Computed values

compound  symmetry  system  functional  remark  result
TiMoSi2C4  P3m1  at 4 GPa  r2SCAN  without LO-TO splitting  highest optical phonon frequency at Γ 794 cm^-1
NbS2Se2W  Cm, monoclinic  -  HISS+SOC  -  calculated band gap 0.00 eV
ordered Zn0.2Cd0.8S0.4Se0.6  R3m, rhombohedral  -  Stillinger-Weber (force field)  -  frequency of the lowest Γ-point optical mode (negative values denote imaginary frequencies) 43.83 cm^-1
rock-salt tantalum carbide  -  ε_biax = -1.5% in the (110) plane, all other strains zero  SCAN  -  DOS within ~0.2 eV of E_F 0.290 states/eV per atom; ⟨v_F⟩ 10.13 10⁵ m/s
Ca4Li2NPSe2  I4/mmm, tetragonal  -  r²SCAN+D3(BJ)-ATM  -  formation enthalpy -1.40 eV atom⁻¹
NaSbSe2  R-3m, rhombohedral  ε_biax = -0.75% in the (11-20) plane  PBEsol  without LO-TO splitting  highest optical phonon frequency at Γ 191 cm^-1
Hf4InSnN2  P-6m2  -  PBEsol  -  resistivity ρ at 300 K 22.1 uOhm cm
AlAs2Ga5P4  P3m1, trigonal  uniaxial strain ∥ [11-20]: -1%  r2SCAN  -  calculated E_g^dir 1.319 eV
AuGaNi2  P4/mmm, tetragonal  ε_biax = +1.2% in the (001) plane  HSE12s  -  calculated band gap 0.00 eV
NiPtSr  Imma, orthorhombic  -  HSE06  -  formation enthalpy -0.48 eV atom⁻¹
CsHfLi2RbSe4  P2, monoclinic  -  LDA  doubtful: it includes the strain energy of another functional's geometry  mixing enthalpy with respect to C222 Cs2Li2HfSe4 and C222 Rb2Li2HfSe4 -1.634 meV/atom
ordered RbAgSe0.5Te0.5  P-6m2, hexagonal  -  HSE06  -  cell volume per atom 32.8 Å3/atom